Calculations on the (100) surface plane of calcium manganese iron germanide (CaMnFeGe2) in I-4m2 (3.9 Å film) with DFT-HSE06 yield a theoretical band gap of 0.0 eV.